Calculated properties

Zr6Bi2P in P-62m by r2SCAN -> elastic constant (C11) 176 GPa, elastic constant (C12) 89.8 GPa, elastic constant (C13) 78.0 GPa, elastic constant (C33) 174 GPa, elastic constant (C44) 67.8 GPa
Ru3Ti2Hf in P4/mmm, tetragonal by r2SCAN -> elastic constant (C11) 429 GPa, elastic constant (C12) 110 GPa, elastic constant (C13) 120 GPa, elastic constant (C33) 432 GPa, elastic constant (C44) 87.8 GPa, elastic constant (C66) 88.0 GPa